DFT results

With HSE06 hybrid DFT, we obtain for the Cl_O–O_i complex in baddeleyite (zirconia) (remark: Cl_O–O_i(+5) has rearranged away from the named sites; the host may rearrange around Cl_O–O_i(+5); Cl_O–O_i(+5) may not be converged; the host may rearrange around Cl_O(+3)) an association energy (positive means attraction) for Fermi level at the host's own trapped hole's level of 0.05 eV. With PBE0, we obtain for the Si_La–Zr_La complex in hexagonal lanthanum oxide (remark: the host may rearrange around Si_La–Zr_La(-2)) an association energy (positive means attraction) for Si_La^-1 + Zr_La^-1 -> (Si_La–Zr_La)^-2 of 0.76 eV. With HSE06 hybrid DFT, we obtain for the Al_Hf–Al_Hf complex in monoclinic hafnium oxide in P21/c, monoclinic (remark: the host may rearrange around Al_Hf–Al_Hf(+2); a lower state of Al_Hf–Al_Hf(+2) may be missing; the host may rearrange around Al_Hf(+1)) an association energy (positive means attraction) for Fermi level at the host's own trapped hole's level of 2.14 eV. Calculations on Ca on Al's site next to Mg on Al's site in α-Al2O3 in R-3c with HSE06 hybrid DFT (remark: the host may rearrange around Ca_Al–Mg_Al(+2)) yield an association energy (positive means attraction) for EF at the VBM of 0.61 eV. Calculations on As on Si's site next to As on Si's site in zinc-blende SiGe in F-43m (an ordered alloy) with HSE06 hybrid DFT (remark: As_Si–As_Si(+2) can rearrange into a lower defect; As_Si–As_Si can rearrange into a lower defect) yield an association energy (positive means attraction) for As_Si^+1 + As_Si^+1 -> (As_Si–As_Si)^+2 of -0.28 eV. Calculations on the V_O–V_Si complex in sinoite (disilicon dinitride oxide) with HSE06 hybrid DFT (remark: v_Si can rearrange into a lower defect) yield an association energy (positive means attraction) for neutral pair from neutral constituents of 3.09 eV. With HSE06 hybrid DFT, we obtain for the Mg_Hf–Y_Hf complex in monoclinic ordered Hf0.5Zr0.5O2 in Pc, monoclinic (ordered arrangement of the alloy atoms) (remark: Mg_Hf–Y_Hf can rearrange into a lower defect; the host may rearrange around Mg_Hf(+1); a lower state of Mg_Hf(+1) may be missing) an association energy (positive means attraction) for Mg_Hf^+1 + Y_Hf^-1 -> (Mg_Hf–Y_Hf)^0 of 1.02 eV. With HSE06 hybrid DFT, we obtain for the Cl_O–Ge_Ga complex in beta-gallium oxide an association energy (positive means attraction) for Cl_O^+1 + Ge_Ga^+1 -> (Cl_O–Ge_Ga)^+2 of -0.83 eV and an association energy (positive means attraction) for Cl_O^+1 + Ge_Ga^+1 + 2 e⁻ -> (Cl_O–Ge_Ga)^0 of -0.13 eV. Calculations on the Ge_In–Mo_In complex in bixbyite indium oxide with HSE06 hybrid DFT yield an association energy (positive means attraction) for Fermi level at the host's own trapped hole's level of -0.69 eV, an association energy (positive means attraction) for EF at midgap of -0.69 eV, an association energy (positive means attraction) for EF at the CBM of -0.77 eV and an association energy (positive means attraction) for neutral pair from neutral constituents of -0.77 eV. With PBE0, we obtain for B on Si's site next to Mg on Si's site in beta-Si3N4 in P63/m an association energy (positive means attraction) for B_Si^0 + Mg_Si^0 -> (B_Si–Mg_Si)^0 of 0.97 eV, an association energy (positive means attraction) for B_Si^-1 + Mg_Si^-1 -> (B_Si–Mg_Si)^-2 of 0.16 eV and an association energy (positive means attraction) for B_Si^-1 + Mg_Si^-2 -> (B_Si–Mg_Si)^-3 of -1.09 eV. With HSE06 hybrid DFT, we obtain for the Ga_Si–N_O complex in alpha-quartz silica in P3221, trigonal (remark: the host may rearrange around Ga_Si–N_O(+3); Ga_Si–N_O(+3) may not be converged) an association energy (positive means attraction) for EF at the VBM of 4.03 eV. Calculations on the N_Se–V_Se complex in sphalerite zinc selenide with r2SCAN meta-GGA yield an association energy (positive means attraction) for N_Se^-1 + V_Se^+2 -> (N_Se–V_Se)^+1 of 0.84 eV and an association energy (positive means attraction) for N_Se^-1 + V_Se^0 -> (N_Se–V_Se)^-1 of 0.30 eV. With r2SCAN meta-GGA, we obtain for the N_O–Y_Ti complex in anatase titanium dioxide in I41/amd, tetragonal an association energy (positive means attraction) for N_O^+2 + Y_Ti^-1 -> (N_O–Y_Ti)^+1 of 0.75 eV and an association energy (positive means attraction) for N_O^-1 + Y_Ti^-1 -> (N_O–Y_Ti)^-2 of -0.40 eV. Calculations on the V_As–H_i complex in zinc-blende aluminum arsenide with HSE06 hybrid DFT yield an association energy (positive means attraction) for EF at the VBM of 0.90 eV, an association energy (positive means attraction) for EF at midgap of 1.87 eV, an association energy (positive means attraction) for EF at the CBM of 0.78 eV and an association energy (positive means attraction) for neutral pair from neutral constituents of 2.77 eV. With HSE06 hybrid DFT, we obtain for Li on Ga's site next to interstitial H in wurtzite GaN in P63mc an association energy (positive means attraction) for EF at the VBM of 1.45 eV, an association energy (positive means attraction) for EF at midgap of 2.63 eV, an association energy (positive means attraction) for EF at the CBM of 1.90 eV and an association energy (positive means attraction) for neutral pair from neutral constituents of 4.61 eV. Calculations on the Be_Al–Y_Al complex in 2H-aluminum nitride with HSE06 hybrid DFT yield an association energy (positive means attraction) for Be_Al^0 + Y_Al^0 -> (Be_Al–Y_Al)^0 of 0.28 eV and an association energy (positive means attraction) for Be_Al^-1 + Y_Al^0 -> (Be_Al–Y_Al)^-1 of 0.17 eV.